Simulation summary

When a top Ni atom (originally bonded to 5 Cl) carrying 1 I (the surface has 1 Cl fewer) on (10-14)-oriented NiCl<sub>2</sub> surface (1.44 nm² cell) is calculated with r2SCAN+rVV10, the Bader charge of the Ni atom is 1.02 e, the Δz(Ni), outward positive is 0.07 Å, the d<sub>min</sub>(Ni–surface) is 2.30 Å and the number of bonds anchoring the nickel atom to the surface that remain is 4.